Computed values

At the r2SCAN+U level, rhombohedral TlNi(BO3)2 in No. 148 shows a formation energy from the elements of -1.8 eV/atom.